Relaxed structures from a DFT study of these cases:
- tetrakis(dimethylamido)molybdenum adsorbed on a full inhibitor layer of aniline (bound by aniline → C6H6N* + ½ H2; 2.7 per nm²) on bare W(110)
- the reaction Mo(NMe2)4 → C8H23MoN4* + H* (by C-H scission; Mo(NMe2)4 = tetrakis(dimethylamido)molybdenum) at a full inhibitor layer of aniline (bound by aniline → C6H6N* + ½ H2; 2.7 per nm²) on bare W(110)
- the reaction [C6H5N]H* + Mo(NMe2)4 → [C6H5N]Mo(NMe2)3* + HNMe2 (Mo(NMe2)4 = tetrakis(dimethylamido)molybdenum) at a full inhibitor layer of aniline (bound by aniline → C6H6N* + ½ H2; 2.7 per nm²) on bare W(110)
- the reaction Mo(NMe2)4 → Mo(NMe2)3* + NMe2* (Mo(NMe2)4 = tetrakis(dimethylamido)molybdenum) at a full inhibitor layer of aniline (bound by aniline → C6H6N* + ½ H2; 2.7 per nm²) on bare W(110)
- tetrakis(dimethylamido)molybdenum adsorbed on a full inhibitor layer of aniline (bound by aniline → C6H6N* + ½ H2; 2.7 per nm²), less one molecule per cell, on bare W(110)
- the reaction Mo(NMe2)4 → C8H23MoN4* + H* (by C-H scission; Mo(NMe2)4 = tetrakis(dimethylamido)molybdenum) at a full inhibitor layer of aniline (bound by aniline → C6H6N* + ½ H2; 2.7 per nm²), less one molecule per cell, on bare W(110)
- the reaction [C6H5N]H* + Mo(NMe2)4 → [C6H5N]Mo(NMe2)3* + HNMe2 (Mo(NMe2)4 = tetrakis(dimethylamido)molybdenum) at a full inhibitor layer of aniline (bound by aniline → C6H6N* + ½ H2; 2.7 per nm²), less one molecule per cell, on bare W(110)
- the reaction Mo(NMe2)4 → Mo(NMe2)3* + NMe2* (Mo(NMe2)4 = tetrakis(dimethylamido)molybdenum) at a full inhibitor layer of aniline (bound by aniline → C6H6N* + ½ H2; 2.7 per nm²), less one molecule per cell, on bare W(110)

They can include metastable forms and reference structures, such as a clean host or a free molecule. Learned potentials proposed many of the starting structures, and made any amorphous part.

A slab (C32H48MoN8W84), relaxed in r2SCAN+rVV10 with the first 42 atoms held:
173
Lattice="12.9382 0 0 -5.9863 11.47 0 0 0 30" pbc="T T F"
W 3.862 0.273 6
W 11.586 0.819 6
W 6.373 1.365 6
W 1.159 1.912 6
W 8.883 2.458 6
W 3.669 3.004 6
W -1.545 3.55 6
W 6.179 4.096 6
W 0.965 4.643 6
W 8.69 5.189 6
W 3.476 5.735 6
W -1.738 6.281 6
W 5.986 6.827 6
W 0.772 7.374 6
W 8.497 7.92 6
W 3.283 8.466 6
W -1.931 9.012 6
W 5.793 9.558 6
W 0.579 10.104 6
W -4.635 10.651 6
W 3.09 11.197 6
W 0 0 8.235
W 7.724 0.546 8.235
W 2.51 1.092 8.235
W 10.235 1.639 8.235
W 5.021 2.185 8.235
W -0.193 2.731 8.235
W 7.531 3.277 8.235
W 2.317 3.823 8.235
W 10.042 4.37 8.235
W 4.828 4.916 8.235
W -0.386 5.462 8.235
W 7.338 6.008 8.235
W 2.124 6.554 8.235
W -3.09 7.101 8.235
W 4.635 7.647 8.235
W -0.579 8.193 8.235
W 7.145 8.739 8.235
W 1.931 9.285 8.235
W -3.283 9.832 8.235
W 4.441 10.378 8.235
W -0.772 10.924 8.235
W 3.871 0.272 10.442
W 0.761 7.404 10.434
W 3.289 8.452 10.445
W 0.592 10.108 10.429
W 3.112 11.17 10.421
W 11.59 0.841 10.46
W 6.351 1.363 10.465
W 1.153 1.914 10.527
W 8.888 2.464 10.482
W 3.637 3.012 10.479
W -1.551 3.553 10.452
W 6.199 4.076 10.461
W 0.964 4.646 10.494
W 8.695 5.185 10.481
W 3.461 5.743 10.486
W -1.754 6.29 10.479
W 5.996 6.819 10.463
W 8.493 7.919 10.496
W -1.935 9.021 10.483
W 5.809 9.554 10.518
W -4.629 10.653 10.506
W 7.851 0.533 12.593
W 10.257 1.715 12.603
W 4.846 4.864 12.634
W -0.388 5.516 12.556
W -0.604 8.24 12.624
W -3.278 9.797 12.637
W 4.405 10.415 12.58
W 2.627 1.063 12.695
W 5.027 2.155 12.652
W -0.18 2.772 12.688
W 7.51 3.275 12.714
W 9.99 4.367 12.678
W 7.299 5.993 12.657
W 2.071 6.564 12.657
W -3.031 7.107 12.729
W 4.624 7.63 12.718
W 7.096 8.735 12.707
W 1.928 9.24 12.679
W -0.687 10.93 12.698
W 12.779 0.015 12.829
W 2.275 3.899 12.858
N 6.279 2.125 14.362
N 2.68 5.562 14.411
N 0.989 3.127 14.471
N 9.933 5.697 14.477
C 6.618 0.722 14.553
C 4.055 5.983 14.582
C -5.137 10.389 14.605
C -3.781 11.047 14.567
C 0.979 1.726 14.694
C 0.123 9.768 14.702
C 2.485 10.53 14.684
C 8.038 0.462 14.758
C 2.254 1.035 14.805
C 5.003 4.911 14.819
H 9.013 5.482 14.845
C 5.816 7.693 14.825
C 1.55 9.44 14.848
C -0.376 11.146 14.827
C 6.418 5.269 14.855
C 6.843 6.638 14.883
H -0.556 6.766 14.949
C 4.406 7.362 14.88
C -0.257 1.08 15.024
H 7.84 9.351 14.95
H 3.511 10.352 15.031
H -0.556 9.003 15.089
H -2.999 10.508 15.11
C 6.64 11.139 15.071
H 6.051 2.623 15.222
H 0.574 3.684 15.216
H 8.639 1.19 15.297
H 11.832 1.685 15.326
H 7.088 4.541 15.309
H 2.15 5.48 15.276
H 6.063 8.617 15.335
H 4.645 4.049 15.375
H 7.749 6.875 15.435
H 3.709 8.006 15.403
H 2.962 1.427 15.526
C -2.085 5.355 15.489
H 1.813 8.592 15.473
H 5.796 10.636 15.525
H -1.232 11.359 15.462
C -0.832 5.964 15.631
H -3.389 8.671 16.054
H 9.533 3.874 16.314
C 10.495 4.367 16.425
H 4.311 2.225 16.587
C 0.02 5.601 16.674
H -1.728 8.657 16.67
H 0.958 6.133 16.799
C -2.772 8.543 16.955
H 5.649 1.192 17.123
H -2.916 7.506 17.295
C -1.585 4.002 17.45
C 4.84 1.833 17.469
H 7.802 9.767 17.462
C -0.341 4.618 17.588
H 0.768 8.474 17.724
H 2.209 2.189 17.804
H 1.601 10.877 17.817
H 5.276 2.703 17.985
N -3.109 9.473 18.017
H 11.048 3.233 18.151
C -4.533 9.441 18.32
N 3.952 1.111 18.359
H 0.324 4.346 18.399
H 8.086 8.423 18.585
C 2.79 1.919 18.699
H -0.667 8.057 18.675
C 0.223 8.687 18.655
N -0.137 10.096 18.716
C 1.056 10.929 18.771
Mo -1.947 10.721 18.938
H 6.775 0.499 18.957
H 3.091 2.855 19.193
H -4.757 10.096 19.166
H 2.133 1.375 19.382
H 0.873 8.399 19.493
H 1.739 10.6 19.566
H -3.145 8.707 20.79
N -2.435 10.684 20.818
H 4.274 1.14 21.206
C -2.838 9.469 21.507
C 3.981 0.24 21.749
H -2.022 9.058 22.12
H -3.684 9.668 22.18
H 3.166 0.505 22.438
H -1.153 11.382 22.363

A slab (C32H48MoN8W84), relaxed in r2SCAN+rVV10 with the first 42 atoms held:
173
Lattice="12.9382 0 0 -5.9863 11.47 0 0 0 30" pbc="T T F"
W 3.862 0.273 6
W 11.586 0.819 6
W 6.373 1.365 6
W 1.159 1.912 6
W 8.883 2.458 6
W 3.669 3.004 6
W -1.545 3.55 6
W 6.179 4.096 6
W 0.965 4.643 6
W 8.69 5.189 6
W 3.476 5.735 6
W -1.738 6.281 6
W 5.986 6.827 6
W 0.772 7.374 6
W 8.497 7.92 6
W 3.283 8.466 6
W -1.931 9.012 6
W 5.793 9.558 6
W 0.579 10.104 6
W -4.635 10.651 6
W 3.09 11.197 6
W 0 0 8.235
W 7.724 0.546 8.235
W 2.51 1.092 8.235
W 10.235 1.639 8.235
W 5.021 2.185 8.235
W -0.193 2.731 8.235
W 7.531 3.277 8.235
W 2.317 3.823 8.235
W 10.042 4.37 8.235
W 4.828 4.916 8.235
W -0.386 5.462 8.235
W 7.338 6.008 8.235
W 2.124 6.554 8.235
W -3.09 7.101 8.235
W 4.635 7.647 8.235
W -0.579 8.193 8.235
W 7.145 8.739 8.235
W 1.931 9.285 8.235
W -3.283 9.832 8.235
W 4.441 10.378 8.235
W -0.772 10.924 8.235
W 3.871 0.271 10.443
W 0.76 7.402 10.434
W 3.287 8.452 10.446
W 0.591 10.107 10.432
W 3.115 11.17 10.418
W 11.591 0.84 10.464
W 6.351 1.364 10.462
W 1.153 1.915 10.527
W 8.889 2.465 10.479
W 3.637 3.012 10.481
W -1.551 3.552 10.453
W 6.199 4.079 10.461
W 0.964 4.646 10.495
W 8.695 5.186 10.479
W 3.459 5.744 10.486
W -1.753 6.289 10.479
W 5.995 6.819 10.462
W 8.492 7.92 10.493
W -1.934 9.02 10.484
W 5.808 9.553 10.519
W -4.63 10.653 10.505
W 7.848 0.534 12.574
W 10.256 1.714 12.608
W 5.034 2.157 12.65
W 4.844 4.868 12.631
W -0.387 5.515 12.554
W -0.6 8.241 12.628
W -3.277 9.794 12.636
W 4.404 10.416 12.58
W 2.628 1.065 12.691
W -0.176 2.77 12.689
W 7.513 3.285 12.712
W 9.991 4.368 12.677
W 7.3 5.995 12.66
W 2.07 6.565 12.661
W -3.041 7.105 12.72
W 4.62 7.629 12.718
W 7.095 8.734 12.705
W 1.923 9.244 12.679
W -0.688 10.931 12.702
W 12.787 0.01 12.835
W 2.276 3.901 12.863
N 6.31 2.17 14.357
N 2.675 5.561 14.419
C 6.654 0.774 14.55
N 1.002 3.117 14.473
N 9.954 5.701 14.466
C 4.05 5.983 14.588
C -5.106 10.373 14.62
C -3.754 11.039 14.559
C 8.071 0.489 14.735
C 1.009 1.715 14.699
C 2.479 10.543 14.672
C 2.286 1.026 14.807
C 5.004 4.916 14.82
C 5.812 7.698 14.823
C 0.092 9.843 14.776
C -0.353 11.231 14.843
C 6.418 5.276 14.864
H 9.055 5.447 14.865
C 6.839 6.645 14.885
C 4.401 7.364 14.882
C 1.517 9.479 14.861
C -0.226 1.065 15.029
H 7.882 9.341 14.98
H 3.502 10.343 15.018
H -0.835 7.178 15.072
H -2.961 10.485 15.07
C 6.673 11.126 15.083
H 6.049 2.655 15.217
H 0.595 3.667 15.226
H -0.597 9.128 15.228
H 8.698 1.204 15.264
H 11.863 1.67 15.328
H 7.088 4.551 15.32
H 2.135 5.509 15.283
H 6.058 8.625 15.326
H 4.776 0.041 15.448
H 4.647 4.045 15.361
C -2.004 5.434 15.45
H 7.75 6.884 15.427
H 3.702 8.009 15.401
H 3.01 1.421 15.512
H 1.781 8.63 15.483
H 5.829 10.623 15.536
C -0.9 6.268 15.654
H 9.939 3.657 16.132
C -2.146 4.313 16.287
C 0.044 5.98 16.641
H 0.867 6.67 16.802
H 4.058 2.627 17.029
H 7.214 2.052 17.054
H 1.183 11.053 17.127
H 2.308 2.866 17.23
H -1.92 10.452 17.176
C -1.209 4.031 17.268
C -0.099 4.861 17.449
H -3.68 10.322 17.389
C 3.294 3.054 17.682
H 3.441 4.145 17.707
H -1.34 3.157 17.897
C -2.705 10.112 17.853
H -2.615 9.022 17.958
C 6.844 2.072 18.089
H 6.233 2.967 18.223
H 0.627 4.646 18.223
C 0.863 11.137 18.173
N 6.062 0.877 18.373
H 0.265 10.256 18.417
H 7.725 2.151 18.743
H 1.765 11.133 18.801
N 3.41 2.483 19.012
N -2.564 10.766 19.144
Mo 4.454 0.907 19.445
H 1.372 2.777 19.532
H -4.596 10.49 19.695
C 2.384 2.997 19.904
H 2.467 4.088 20.009
C -3.581 10.318 20.081
H -3.483 9.24 20.274
H 2.489 2.553 20.896
H -3.478 10.844 21.032
N 4.945 0.989 21.319
H 5.063 3.082 21.37
H -0.934 10.378 21.557
C 5.345 2.221 21.979
C -0.65 11.289 22.087
H 6.43 2.261 22.154
H 0.434 11.26 22.27
H 4.853 2.316 22.957
H -1.146 11.283 23.068

A slab (C32H48MoN8W84), relaxed in r2SCAN+rVV10 with the first 42 atoms held:
173
Lattice="12.9382 0 0 -5.9863 11.47 0 0 0 30" pbc="T T F"
W 3.862 0.273 6
W 11.586 0.819 6
W 6.373 1.365 6
W 1.159 1.912 6
W 8.883 2.458 6
W 3.669 3.004 6
W -1.545 3.55 6
W 6.179 4.096 6
W 0.965 4.643 6
W 8.69 5.189 6
W 3.476 5.735 6
W -1.738 6.281 6
W 5.986 6.827 6
W 0.772 7.374 6
W 8.497 7.92 6
W 3.283 8.466 6
W -1.931 9.012 6
W 5.793 9.558 6
W 0.579 10.104 6
W -4.635 10.651 6
W 3.09 11.197 6
W 0 0 8.235
W 7.724 0.546 8.235
W 2.51 1.092 8.235
W 10.235 1.639 8.235
W 5.021 2.185 8.235
W -0.193 2.731 8.235
W 7.531 3.277 8.235
W 2.317 3.823 8.235
W 10.042 4.37 8.235
W 4.828 4.916 8.235
W -0.386 5.462 8.235
W 7.338 6.008 8.235
W 2.124 6.554 8.235
W -3.09 7.101 8.235
W 4.635 7.647 8.235
W -0.579 8.193 8.235
W 7.145 8.739 8.235
W 1.931 9.285 8.235
W -3.283 9.832 8.235
W 4.441 10.378 8.235
W -0.772 10.924 8.235
W 3.873 0.273 10.437
W -1.541 3.559 10.448
W 0.752 7.398 10.433
W 3.284 8.45 10.439
W 0.586 10.11 10.422
W 3.112 11.169 10.413
W 11.593 0.839 10.46
W 6.361 1.373 10.465
W 1.162 1.913 10.522
W 8.89 2.472 10.488
W 3.647 3.017 10.482
W 6.208 4.086 10.469
W 0.967 4.64 10.487
W 8.703 5.197 10.508
W 3.459 5.744 10.484
W -1.758 6.276 10.473
W 5.998 6.816 10.47
W 8.491 7.908 10.489
W -1.937 9.012 10.483
W 5.803 9.549 10.507
W -4.63 10.654 10.5
W 7.85 0.525 12.589
W 10.266 1.653 12.575
W 4.849 4.87 12.643
W -0.441 5.525 12.556
W 2.052 6.565 12.646
W -0.6 8.241 12.601
W -3.278 9.821 12.617
W 4.4 10.414 12.587
W 2.629 1.073 12.695
W 5.033 2.157 12.651
W -0.144 2.78 12.687
W 7.536 3.245 12.739
W 7.308 6.039 12.698
W 4.604 7.634 12.716
W 7.063 8.749 12.691
W 1.92 9.246 12.653
W -0.685 10.936 12.694
W 9.985 4.368 12.768
W -3.059 7.128 12.832
W 6.818 11.465 12.813
W 2.268 3.907 12.871
H 11.109 2.989 13.62
N 6.227 2.128 14.386
N 2.562 5.605 14.432
N 1.045 3.077 14.481
C 6.594 0.735 14.554
C 3.935 6.017 14.594
C -5.092 10.343 14.611
C 2.464 10.548 14.597
C -3.734 10.996 14.579
C 8.019 0.48 14.728
C 1.043 1.675 14.71
C 0.098 9.794 14.712
C 2.31 0.984 14.825
C 4.852 4.921 14.806
C 6.266 5.247 14.783
C 5.748 7.68 14.837
C 1.529 9.453 14.809
C -0.383 11.167 14.836
H 8.215 3.393 14.919
C 9.186 3.924 14.899
C 6.753 6.601 14.881
C 4.332 7.381 14.89
N -3.047 7.476 14.865
H 3.498 10.378 14.933
C -0.201 1.032 15.016
H 7.858 9.313 14.976
H -0.493 6.649 15.111
H -3.969 7.803 15.125
H -0.566 9.047 15.143
H -2.953 10.436 15.106
C 6.689 11.099 15.063
H 0.661 3.623 15.247
H 6.906 4.509 15.235
H 8.641 1.18 15.281
H 11.869 1.621 15.289
H 6.031 2.609 15.265
H -1.18 4.184 15.295
H 8.979 4.947 15.262
H 2.007 5.618 15.285
H 6.017 8.604 15.338
H 4.488 4.056 15.353
H 3.64 8.063 15.367
H 3.046 1.392 15.512
H 1.792 8.642 15.484
H 5.83 10.6 15.491
H -1.248 11.396 15.451
H 7.589 6.734 15.566
N 9.999 3.214 15.891
C -0.934 7.028 16.034
C -2.266 7.483 16.002
C -1.725 3.937 16.219
H -1.934 4.889 16.716
H -1.074 3.343 16.874
H 4.365 10.246 17.095
H 0.844 6.736 17.183
C -0.184 7.089 17.196
C -2.796 7.993 17.207
H -3.822 8.355 17.213
H 2.706 10.867 17.16
H 5.812 3.81 17.258
H 5.466 1.343 17.506
Mo 9.24 2.41 17.538
H 7.427 4.454 17.525
N 7.308 2.345 17.609
C 3.659 10.852 17.685
H 12.195 0.228 17.8
H 6.861 0.31 17.828
C 6.732 3.664 17.837
N 10.137 0.727 17.901
C 6.424 1.284 18.043
H 9.707 5.209 18.343
C -0.72 7.604 18.374
C -2.037 8.053 18.365
C 11.474 0.7 18.481
H 3.522 10.331 18.645
H 11.819 1.711 18.7
H 6.494 3.819 18.899
H 6.202 1.349 19.119
N 9.681 3.287 19.206
C 9.826 4.727 19.316
H -0.122 7.659 19.276
H -2.479 8.459 19.268
H 11.482 0.126 19.42
H -2.118 5.002 19.693
H 9.08 5.155 20.002
H 9.577 1.566 20.401
C 9.693 2.644 20.51
H 10.637 2.841 21.037
H 8.88 3.017 21.148

A slab (C32H48MoN8W84), relaxed in r2SCAN+rVV10 with the first 42 atoms held:
173
Lattice="12.9382 0 0 -5.9863 11.47 0 0 0 30" pbc="T T F"
W 3.862 0.273 6
W 11.586 0.819 6
W 6.373 1.365 6
W 1.159 1.912 6
W 8.883 2.458 6
W 3.669 3.004 6
W -1.545 3.55 6
W 6.179 4.096 6
W 0.965 4.643 6
W 8.69 5.189 6
W 3.476 5.735 6
W -1.738 6.281 6
W 5.986 6.827 6
W 0.772 7.374 6
W 8.497 7.92 6
W 3.283 8.466 6
W -1.931 9.012 6
W 5.793 9.558 6
W 0.579 10.104 6
W -4.635 10.651 6
W 3.09 11.197 6
W 0 0 8.235
W 7.724 0.546 8.235
W 2.51 1.092 8.235
W 10.235 1.639 8.235
W 5.021 2.185 8.235
W -0.193 2.731 8.235
W 7.531 3.277 8.235
W 2.317 3.823 8.235
W 10.042 4.37 8.235
W 4.828 4.916 8.235
W -0.386 5.462 8.235
W 7.338 6.008 8.235
W 2.124 6.554 8.235
W -3.09 7.101 8.235
W 4.635 7.647 8.235
W -0.579 8.193 8.235
W 7.145 8.739 8.235
W 1.931 9.285 8.235
W -3.283 9.832 8.235
W 4.441 10.378 8.235
W -0.772 10.924 8.235
W 3.871 0.273 10.435
W 0.753 7.4 10.431
W 3.283 8.447 10.439
W 0.585 10.109 10.421
W 3.113 11.169 10.415
W 11.59 0.838 10.457
W 6.36 1.374 10.466
W 1.154 1.916 10.53
W 8.89 2.473 10.489
W 3.646 3.013 10.481
W -1.54 3.556 10.455
W 6.206 4.084 10.469
W 0.968 4.643 10.489
W 8.7 5.192 10.504
W 3.462 5.744 10.481
W -1.757 6.274 10.474
W 5.997 6.814 10.471
W 8.49 7.904 10.488
W -1.938 9.011 10.479
W 5.802 9.546 10.507
W -4.631 10.65 10.5
W 7.843 0.517 12.585
W 10.269 1.65 12.576
W 4.842 4.865 12.646
W -0.439 5.529 12.566
W 2.048 6.553 12.645
W -0.602 8.231 12.6
W -3.282 9.821 12.615
W 4.392 10.401 12.585
W 2.626 1.063 12.695
W 5.029 2.156 12.651
W -0.154 2.745 12.703
W 7.541 3.24 12.746
W 7.308 6.028 12.697
W 4.607 7.634 12.715
W 7.071 8.743 12.684
W 1.919 9.24 12.661
W -0.69 10.933 12.69
W 12.791 0.005 12.812
W 2.286 3.903 12.85
W 9.998 4.331 12.758
W -3.08 7.134 12.821
H -1.233 4.221 13.666
N 6.216 2.116 14.383
N 2.573 5.597 14.428
C 6.581 0.721 14.539
N 1.085 3.075 14.463
C 3.944 6.014 14.597
C -5.1 10.346 14.612
C 2.458 10.543 14.636
C -3.737 10.987 14.579
C 8.006 0.472 14.719
C 1.07 1.677 14.704
C 0.096 9.779 14.698
C 2.323 0.971 14.832
C 4.87 4.927 14.818
C 6.282 5.266 14.812
C 5.738 7.694 14.844
C 1.526 9.448 14.818
C -0.397 11.151 14.824
H 8.194 3.391 14.88
C 9.211 3.839 14.876
C 6.749 6.624 14.881
C 4.328 7.382 14.892
N -3.058 7.475 14.861
C -0.197 1.055 14.978
H 7.832 9.322 14.991
H 3.488 10.378 14.986
C 6.679 11.115 15.043
H -3.932 7.915 15.119
H -0.565 9.021 15.115
H -2.956 10.418 15.096
H 0.72 3.637 15.23
H 9.074 4.878 15.231
H -0.708 6.224 15.207
H 8.612 1.19 15.261
H 11.885 1.653 15.265
H 6.027 2.587 15.27
H 6.929 4.537 15.274
H 2.014 5.61 15.279
H 6 8.622 15.339
H 4.513 4.06 15.368
H 3.627 8.059 15.361
H 3.072 1.38 15.504
H -1.111 3.829 15.46
H 7.616 6.78 15.513
H 1.78 8.622 15.475
H 5.826 10.626 15.494
H -1.254 11.375 15.451
N 9.926 3.057 15.91
C -2.209 7.57 15.946
C -0.982 6.885 16.025
C -1.776 3.714 16.319
H -1.956 4.727 16.699
C -2.54 8.421 17.022
H -3.489 8.952 16.996
H -1.263 3.131 17.091
H 0.819 6.54 17.125
C -0.122 7.082 17.093
H 0.539 11.323 17.146
H 2.288 11.464 17.267
H 10.967 0.739 17.441
H 6.927 5.059 17.488
Mo 8.932 2.771 17.61
C 7.334 0.34 17.704
N 7.23 1.795 17.66
H 5.133 1.851 17.802
H 8.038 6.411 17.758
C -0.442 7.963 18.124
C -1.666 8.624 18.08
C 7.668 5.465 18.176
C 6.02 2.234 18.33
H 5.959 3.321 18.349
N 8.76 4.526 18.376
C 10.873 0.763 18.53
H -2.701 6.036 18.604
H 1.307 11.455 18.745
N 9.984 1.838 18.93
H 0.244 8.124 18.946
H -1.941 9.312 18.871
H 4.522 11.252 18.867
H 11.879 0.903 18.95
C 9.841 5.16 19.131
H 7.172 5.696 19.129
H -2.285 4.454 19.297
H 5.961 1.863 19.366
H 9.471 5.502 20.107
C 9.793 1.892 20.369
H 9.121 2.711 20.626
H 9.367 0.956 20.756
H 10.75 2.054 20.886

A slab (C24H24N4W84), relaxed in r2SCAN+rVV10 with the first 42 atoms held:
136
Lattice="12.9382 0 0 -5.9863 11.47 0 0 0 25" pbc="T T F"
W 3.862 0.273 6
W 11.586 0.819 6
W 6.373 1.365 6
W 1.159 1.912 6
W 8.883 2.458 6
W 3.669 3.004 6
W -1.545 3.55 6
W 6.179 4.096 6
W 0.965 4.643 6
W 8.69 5.189 6
W 3.476 5.735 6
W -1.738 6.281 6
W 5.986 6.827 6
W 0.772 7.374 6
W 8.497 7.92 6
W 3.283 8.466 6
W -1.931 9.012 6
W 5.793 9.558 6
W 0.579 10.104 6
W -4.635 10.651 6
W 3.09 11.197 6
W 0 0 8.235
W 7.724 0.546 8.235
W 2.51 1.092 8.235
W 10.235 1.639 8.235
W 5.021 2.185 8.235
W -0.193 2.731 8.235
W 7.531 3.277 8.235
W 2.317 3.823 8.235
W 10.042 4.37 8.235
W 4.828 4.916 8.235
W -0.386 5.462 8.235
W 7.338 6.008 8.235
W 2.124 6.554 8.235
W -3.09 7.101 8.235
W 4.635 7.647 8.235
W -0.579 8.193 8.235
W 7.145 8.739 8.235
W 1.931 9.285 8.235
W -3.283 9.832 8.235
W 4.441 10.378 8.235
W -0.772 10.924 8.235
W 3.873 0.275 10.437
W 0.759 7.397 10.443
W 3.289 8.447 10.448
W 0.59 10.106 10.423
W 3.113 11.166 10.42
W 11.589 0.838 10.463
W 6.354 1.364 10.464
W 1.152 1.92 10.53
W 8.881 2.455 10.474
W 3.641 3.011 10.484
W -1.552 3.559 10.452
W 6.207 4.081 10.472
W 0.965 4.646 10.498
W 8.699 5.198 10.48
W 3.463 5.742 10.487
W -1.747 6.294 10.463
W 6.001 6.815 10.473
W 8.487 7.911 10.488
W -1.938 9.01 10.482
W 5.805 9.554 10.512
W -4.629 10.658 10.499
W 7.844 0.524 12.586
W 10.249 1.694 12.6
W 10.024 4.361 12.597
W 4.852 4.855 12.631
W -0.425 5.522 12.582
W -0.592 8.24 12.606
W -3.284 9.833 12.608
W 4.402 10.412 12.588
W 2.63 1.066 12.7
W 5.033 2.147 12.656
W -0.195 2.779 12.69
W 7.521 3.268 12.713
W 7.356 6.007 12.723
W 2.071 6.555 12.662
W 4.635 7.615 12.725
W 7.088 8.752 12.681
W 1.931 9.239 12.674
W -0.684 10.929 12.696
W 12.79 0.024 12.829
W -3.067 7.109 12.814
W 2.266 3.908 12.871
N 6.27 2.111 14.374
N 2.634 5.579 14.436
N 0.989 3.09 14.46
C 6.622 0.713 14.55
C 4.016 5.969 14.597
C -5.104 10.362 14.602
C -3.748 11.022 14.574
C 8.042 0.457 14.746
C 0.998 1.684 14.682
C 0.121 9.762 14.718
C 2.487 10.524 14.668
C 2.281 1.013 14.816
C 4.933 4.865 14.815
C 5.836 7.612 14.845
C 1.551 9.435 14.841
C -0.366 11.142 14.831
H -1.189 5.236 14.94
C 6.353 5.176 14.853
C 6.824 6.524 14.909
N -2.892 7.328 14.85
C 4.416 7.333 14.895
H 7.856 9.324 14.947
C -0.236 1.038 15.024
H 3.514 10.348 15.017
H -0.542 9.003 15.14
H -2.961 10.477 15.106
C 6.668 11.101 15.07
H 6.044 2.594 15.244
H 0.598 3.632 15.224
H -3.563 7.987 15.232
H 8.638 1.181 15.294
H 11.853 1.64 15.33
H 4.546 4.001 15.347
H 7.02 4.424 15.262
H 2.075 5.637 15.287
H 6.117 8.534 15.342
H 3.736 8.008 15.398
H 2.987 1.421 15.535
H 7.738 6.693 15.466
H 1.812 8.591 15.471
H 5.83 10.586 15.521
H -1.214 11.373 15.469
C -1.072 5.953 15.761
C -1.976 7.029 15.843
H 0.527 4.883 16.72
C -0.139 5.74 16.768
C -1.917 7.838 16.996
H -2.615 8.666 17.085
C -0.058 6.581 17.873
C -0.967 7.629 17.981
H 0.678 6.404 18.647
H -0.937 8.288 18.841
